According to r²SCAN+rVV10, AlBN2 (Pmm2, No. 25) (at 6 GPa) has a hole mass (harmonic mean over directions) of 1.188 m_e. At the SOGGA level, LaIr2Al2 (I4/mmm, No. 139) shows a formation energy of -0.72 eV/atom. According to r²SCAN+rVV10, HfV2N (Cmmm, No. 65) has a density of states within about 0.2 eV of the Fermi level of 0.937 states/eV per atom and a mean Fermi velocity of 2.106 10⁵ m/s. At the PET-OMAD-S (machine-learned potential) level, TaCu6Al5 (Cmmm, No. 65) (+1.6% biaxial strain in the (001) plane) shows a volume of 13.5 Å³/atom. At the GGA-PBEsol level, Y2Pt6Al (C2/m, No. 12) shows a volume of 17.6 Å³/atom. According to GGA-PBEsol, Sn2Ta2O7 (C2/m, No. 12) has a mean electron effective mass of 1.30 m_e. At the r²SCAN level, Mo2CrRuN4 (P3m1) (P3m1 order with 9% unlike pairs) shows a density of 8.650 g/cm³ and a mean distance to the nearest neighbour of 2.061 Å. At the LDA+SOC level, Ag3GeS4 (Pmn21) (+2% uniaxial strain along [001]) shows a density of states within about 0.4 eV of the Fermi level of 0.579 states/eV per atom. At the GGA-PBEsol level, Co2OS (I-42d, No. 122) (remark: not the ground state; doubtful) shows a volume of 11.9 Å³/atom. At the GGA-PBEsol level, Mg2Hg2SSe3 (P3m1) shows a lowest optical phonon at the zone centre (negative if imaginary) of 18.72 cm⁻¹. At the M11-L level, ordered Mg0.75Hg0.25S (Pmm2, No. 25) shows a mean electron effective mass of 0.26 m_e. According to PET-OMAD-S (machine-learned potential), BaSrCuP2 (Cmc21, No. 36) has a volume of 26.0 Å³/atom.